DFT results

When substitutional In on an Hf site near the amorphous HfO2/amorphous In2O3 interface (z = 2.2 Å into a-HfO2 (z = 0 at interface 1), bonding neighbors: 6 O) is calculated with HSE06 hybrid DFT (remark: one site in one model; a metastable level; involves a charge at which the stack's own anions bond to each other; this method missed its lab check), the Et − Ev (+1/0), a-In2O3 is 1.90 eV, the E_CBM(a-In2O3) − ε(+1/0) is 0.14 eV, the Et − Ev (+1/0), a-HfO2 is 2.18 eV and the E_CBM(a-HfO2) − ε(+1/0) is 3.37 eV.